DFT (PBE) run on TiSi (Cmmm), +3% biaxial strain in the (100) plane, other dimensions held finished: density of states within about 0.2 eV of the Fermi level = 0.629 states/eV per atom, energy relative to the unstrained cell = 20.51 meV/atom, mean in-plane stress, positive in tension = 7.717 GPa
DFT (PBE) run on spinel MnRh₂O₄, +6.75% [001]/[110] shear strain finished: net moment = 0.00 μB per atom
GFN1-xTB (tight binding) run on In2PAs (P-4m2), +1% uniaxial strain along [001] finished: volume = 27.3 Å³ per atom
DFT (PBEsol) run on ScInN₂ (No. 187) finished: volume = 13.9 Å³ per atom
DFT (PBE) run on RuAl₂ (No. 139), (001) plane strained biaxially by +1% finished: energy relative to the unstrained cell = 2.652 meV/atom, mean in-plane stress, positive in tension = 3.051 GPa
GLLB-SC run on CdZnTe₂ (No. 160), uniaxial strain ∥ [112̄0]: +2% finished: mean electron mass = 0.08 electron masses
DFT (PBE) run on GeSi₂N₄ (No. 160) finished: lattice constant a = 5.634 Å, lattice constant c = 13.87 Å, density = 4.830 g/cm³, mean distance to the nearest neighbour = 1.864 Å, shortest distance from N to its first shell of neighbours = 1.811 Å, longest distance from N to its first shell of neighbours = 1.990 Å
DFT-LDA run on W₂Se₃Te, atomically thin sheet, biaxial in-plane strain ε = +0.8% (remark: doubtful) finished: electron affinity = 3.53 eV
PET-OMat-S (machine-learned potential) run on B2 NiMn (remark: without LO-TO splitting) finished: top optical phonon = 243 cm⁻¹
DFT-LDA run on InScSe₃ (No. 194) finished: energy of formation = -0.95 eV per atom
DFT (PBEsol) run on ScAlN₂ (No. 160), (101̄0) plane strained biaxially by +1.5%, remaining dimensions unchanged (remark: doubtful) finished: mean electron mass = 1.82 electron masses
PBEsol+D3(BJ) run on Al3B5N8 (Cm), -1% uniaxial strain along [100] finished: hole mass (harmonic mean over directions) = 0.721 m_e